lanthanum iridium silicide (LaIr2Si) (Cmcm), (010) slab, terminated by Ir over La | r2SCAN meta-GGA | tensile surface stress averaged over directions 2.2 N/m
D022 InPd3(101) surface, terminated by a half-occupied layer of Pd over Pd and In | r2SCAN meta-GGA | surface energy 1.6 J/m²